Relaxed structures from a DFT study of COH adsorbed on Al/Cu-terminated θ-CuAl2(101)

They can include metastable forms and reference structures, such as a clean host or a free molecule. Learned potentials proposed many of the starting structures, and made any amorphous part.

A slab (Al48CCu24HO), relaxed in rev-vdW-DF2 with the first 30 atoms held:
75
Lattice="12.0884 0 0 -3.0221 11.6434 0 0 0 22.5" pbc="T T F"
Al 3.979 2.763 6
Al 10.023 2.763 6
Al 0.957 6.644 6
Al 7.001 6.644 6
Al -2.065 10.525 6
Al 3.979 10.525 6
Cu 0 1.254 6.348
Cu 6.044 1.254 6.348
Cu 3.022 5.135 6.348
Cu 9.066 5.135 6.348
Cu 0 9.016 6.348
Cu 6.044 9.016 6.348
Al 0.957 3.626 6.696
Al 7.001 3.626 6.696
Al 3.979 7.507 6.696
Al 10.023 7.507 6.696
Al 0.957 11.388 6.696
Al 7.001 11.388 6.696
Al 2.065 1.235 7.896
Al 8.11 1.235 7.896
Al -0.957 5.116 7.896
Al 5.088 5.116 7.896
Al 2.065 8.997 7.896
Al 8.11 8.997 7.896
Cu 3.022 3.607 8.244
Cu 9.066 3.607 8.244
Cu 0 7.488 8.244
Cu 6.044 7.488 8.244
Cu 3.022 11.369 8.244
Cu 9.066 11.369 8.244
Al 5.074 2.084 8.589
Al 11.111 2.091 8.6
Al 2.037 5.969 8.575
Al 8.119 5.985 8.584
Al -0.972 9.85 8.605
Al 5.069 9.822 8.566
Al 3.981 7.417 9.727
Al 0.98 3.573 9.763
Al 7.002 3.576 9.764
Al 10.038 7.473 9.765
Al 0.971 11.325 9.766
Al 7.002 11.348 9.755
Cu -0.007 5.932 10.145
Cu 6.054 5.926 10.133
Cu 3.004 9.771 10.141
Cu 3.031 2.05 10.16
Cu 9.036 2.062 10.159
Cu 9.05 9.839 10.18
Al 7.093 0.378 10.372
Al 0.954 0.502 10.538
Al 3.999 4.413 10.506
Al 10.037 4.401 10.499
Al 7.12 8.191 10.47
Al 0.942 8.285 10.525
Al 2.018 5.894 11.649
Al 5.095 9.555 11.56
Al 11.03 1.999 11.691
Al 5.076 2.072 11.741
Al 8.094 5.865 11.695
Al -0.938 9.791 11.683
Cu 3.085 0.447 12.023
Cu 0.026 4.303 12.024
Cu 6.064 4.381 12.046
Cu 3.013 8.209 12.037
Cu 8.964 0.397 12.055
Cu 9.121 8.208 12.056
C 6.774 0.925 12.306
Al -1.317 6.423 12.335
Al 4.691 6.453 12.334
Al 7.655 10.276 12.337
Al 1.629 2.488 12.373
Al 7.793 2.706 12.4
Al 1.876 10.469 12.393
O 3.206 11.637 13.353
H 3.969 11.186 13.782

A slab (Al48CCu24HO), relaxed in rev-vdW-DF2 with the first 30 atoms held:
75
Lattice="12.0884 0 0 -3.0221 11.6434 0 0 0 22.5" pbc="T T F"
Al 3.979 2.763 6
Al 10.023 2.763 6
Al 0.957 6.644 6
Al 7.001 6.644 6
Al -2.065 10.525 6
Al 3.979 10.525 6
Cu 0 1.254 6.348
Cu 6.044 1.254 6.348
Cu 3.022 5.135 6.348
Cu 9.066 5.135 6.348
Cu 0 9.016 6.348
Cu 6.044 9.016 6.348
Al 0.957 3.626 6.696
Al 7.001 3.626 6.696
Al 3.979 7.507 6.696
Al 10.023 7.507 6.696
Al 0.957 11.388 6.696
Al 7.001 11.388 6.696
Al 2.065 1.235 7.896
Al 8.11 1.235 7.896
Al -0.957 5.116 7.896
Al 5.088 5.116 7.896
Al 2.065 8.997 7.896
Al 8.11 8.997 7.896
Cu 3.022 3.607 8.244
Cu 9.066 3.607 8.244
Cu 0 7.488 8.244
Cu 6.044 7.488 8.244
Cu 3.022 11.369 8.244
Cu 9.066 11.369 8.244
Al 5.068 2.069 8.568
Al 11.131 2.075 8.608
Al 2.05 5.971 8.585
Al 8.062 5.964 8.608
Al -0.979 9.857 8.576
Al 5.075 9.862 8.569
Al 7.03 3.539 9.71
Al 3.951 7.497 9.722
Al 0.965 11.319 9.742
Al 7.011 11.318 9.745
Al 0.958 3.568 9.756
Al 10.034 7.451 9.751
Cu 3.025 2.006 10.095
Cu 9.083 2.034 10.146
Cu -0.002 5.929 10.143
Cu 3.021 9.83 10.143
Cu 9.062 9.811 10.128
Cu 5.927 5.929 10.227
Al 0.968 0.523 10.519
Al 7.049 0.48 10.495
Al 9.989 4.388 10.479
Al 0.958 8.347 10.455
Al 7 8.286 10.493
Al 3.941 4.321 10.574
Al 8.074 5.937 11.626
Al -1 9.812 11.645
Al 5.087 1.939 11.652
Al 11.148 1.972 11.688
Al 5.063 9.761 11.667
Cu 6.209 4.242 11.946
Al 1.703 6.181 11.941
Cu 9.123 0.411 12.03
Cu 3.032 0.498 12.05
Cu -0.091 4.274 12.008
Cu 9.11 8.214 12.014
Cu 3.032 8.266 12.037
Al 1.99 2.828 12.287
Al -1.361 6.415 12.35
Al 7.76 10.308 12.331
Al 1.672 10.355 12.334
Al 7.766 2.462 12.358
C 2.892 4.656 12.383
Al 4.602 6.453 12.394
O 3.824 5.025 13.527
H 4.461 4.27 13.654

A slab (Al48CCu24HO), relaxed in rev-vdW-DF2 with the first 30 atoms held:
75
Lattice="12.0884 0 0 -3.0221 11.6434 0 0 0 22.5" pbc="T T F"
Al 3.979 2.763 6
Al 10.023 2.763 6
Al 0.957 6.644 6
Al 7.001 6.644 6
Al -2.065 10.525 6
Al 3.979 10.525 6
Cu 0 1.254 6.348
Cu 6.044 1.254 6.348
Cu 3.022 5.135 6.348
Cu 9.066 5.135 6.348
Cu 0 9.016 6.348
Cu 6.044 9.016 6.348
Al 0.957 3.626 6.696
Al 7.001 3.626 6.696
Al 3.979 7.507 6.696
Al 10.023 7.507 6.696
Al 0.957 11.388 6.696
Al 7.001 11.388 6.696
Al 2.065 1.235 7.896
Al 8.11 1.235 7.896
Al -0.957 5.116 7.896
Al 5.088 5.116 7.896
Al 2.065 8.997 7.896
Al 8.11 8.997 7.896
Cu 3.022 3.607 8.244
Cu 9.066 3.607 8.244
Cu 0 7.488 8.244
Cu 6.044 7.488 8.244
Cu 3.022 11.369 8.244
Cu 9.066 11.369 8.244
Al 5.061 2.074 8.617
Al 11.122 2.083 8.595
Al 2.042 5.957 8.588
Al 8.105 5.966 8.594
Al 5.076 9.847 8.58
Al -0.987 9.85 8.59
Al 3.985 7.441 9.747
Al 10.038 7.454 9.744
Al 0.973 3.572 9.758
Al 7.011 3.561 9.751
Al 0.962 11.322 9.761
Al 7.005 11.335 9.774
Cu 9.074 2.032 10.132
Cu 6.037 5.915 10.132
Cu 3.013 9.813 10.139
Cu 2.985 2.037 10.162
Cu -0.019 5.918 10.151
Cu 9.047 9.821 10.162
Al 7.028 0.532 10.532
Al 10.048 4.344 10.511
Al 4.003 4.369 10.505
Al 7.029 8.223 10.474
Al 0.972 8.255 10.498
Al 0.826 0.555 10.591
Al 2.062 5.894 11.633
Al 5.048 9.718 11.604
Al -0.991 9.76 11.618
Al 5.087 2.025 11.69
Al 8.062 5.875 11.673
Cu 3.037 0.432 12.027
Al 10.983 2.116 11.96
Cu 6.069 4.314 12.029
Cu 3.046 8.195 12.026
Cu 9.102 8.16 12.016
Cu 9.071 0.372 12.079
Cu 0.081 4.36 12.054
Al 8.099 2.987 12.338
Al -1.331 6.419 12.343
Al 4.718 6.422 12.339
Al 7.658 10.163 12.342
Al 1.66 10.279 12.342
Al 1.67 2.536 12.355
C 9.487 1.983 13.328
O 9.496 1.766 14.681
H 10.237 1.175 14.923

A slab (Al48CCu24HO), relaxed in rev-vdW-DF2 with the first 30 atoms held:
75
Lattice="12.0884 0 0 -3.0221 11.6434 0 0 0 22.5" pbc="T T F"
Al 3.979 2.763 6
Al 10.023 2.763 6
Al 0.957 6.644 6
Al 7.001 6.644 6
Al -2.065 10.525 6
Al 3.979 10.525 6
Cu 0 1.254 6.348
Cu 6.044 1.254 6.348
Cu 3.022 5.135 6.348
Cu 9.066 5.135 6.348
Cu 0 9.016 6.348
Cu 6.044 9.016 6.348
Al 0.957 3.626 6.696
Al 7.001 3.626 6.696
Al 3.979 7.507 6.696
Al 10.023 7.507 6.696
Al 0.957 11.388 6.696
Al 7.001 11.388 6.696
Al 2.065 1.235 7.896
Al 8.11 1.235 7.896
Al -0.957 5.116 7.896
Al 5.088 5.116 7.896
Al 2.065 8.997 7.896
Al 8.11 8.997 7.896
Cu 3.022 3.607 8.244
Cu 9.066 3.607 8.244
Cu 0 7.488 8.244
Cu 6.044 7.488 8.244
Cu 3.022 11.369 8.244
Cu 9.066 11.369 8.244
Al 5.086 2.095 8.583
Al 11.118 2.1 8.573
Al 2.039 5.949 8.566
Al 8.111 5.966 8.6
Al 5.061 9.847 8.607
Al -0.972 9.851 8.585
Al 0.969 3.566 9.74
Al 7.021 3.563 9.748
Al 3.995 7.423 9.736
Al 10.036 7.462 9.776
Al 0.958 11.335 9.772
Al 7.024 11.337 9.756
Cu 9.07 2.047 10.134
Cu 3.021 2.053 10.12
Cu 6.049 5.916 10.144
Cu 9.058 9.798 10.135
Cu -0.011 5.94 10.162
Cu 2.978 9.798 10.176
Al 0.98 0.529 10.487
Al 7.02 0.514 10.489
Al 4.061 4.324 10.478
Al 10.031 4.399 10.514
Al 0.971 8.239 10.521
Al 6.968 8.259 10.504
Al 11.102 2.024 11.63
Al 2.103 5.797 11.556
Al 5.067 1.972 11.675
Al 8.103 5.837 11.679
Al 5.027 9.819 11.678
Cu 9.117 0.441 12.02
Cu 3.048 0.492 12.021
Cu 0.023 4.338 12.022
Cu 6.098 4.276 12.032
Cu 3.181 8.136 12.007
Cu 8.986 8.145 12.027
Al -1.321 9.973 11.973
Al 7.76 2.532 12.332
Al 1.678 2.558 12.335
Al 4.734 6.324 12.371
Al -1.215 6.569 12.374
C 0.243 8.838 12.376
Al 1.648 10.288 12.365
Al 7.705 10.275 12.358
O 0.055 7.739 13.353
H 0.943 7.321 13.512
